Computed values

Compound & Symmetry & System & Functional & Result & expt. \\
\hline
hexagonal WRh$_{3}$ & P6$_{3}$/mmc & In$_{\mathrm{Rh}}$, on 1 of 18 sublattice sites & r2SCAN & unit-cell parameter a 5.499 Å; c lattice constant 4.380 Å; average of the 12 shortest interatomic distances from the doping site 2.776 Å; ΔV/V (per-atom volumes) 1.866 % & - \\
tetragonal Co$_{2}$NiAg & I4/mmm & - & r2SCAN & unit-cell parameter a 3.575 Å; c lattice constant 7.782 Å & - \\
monoclinic MoAl$_{4}$ & Cm & - & r2SCAN & unit-cell parameter a 5.236 Å; b lattice parameter 17.69 Å; c lattice constant 5.191 Å; ρ 4.285 g/cm^3; average distance from each atom to its closest neighbor 2.606 Å; β (conventional cell) 99.67 ° & density 4.287 g/cm³ (X-ray) \\
triclinic PtSi$_{3}$As$_{2}$ & P1 & Ga$_{\mathrm{Si}}$ (site 1 of 6), on 1 of 18 sublattice sites & r2SCAN & unit-cell parameter a 5.025 Å; b lattice parameter 5.699 Å; c lattice constant 8.276 Å; average of the 4 shortest interatomic distances from the doping site 2.434 Å; ΔV/V (per-atom volumes) 0.459 % & - \\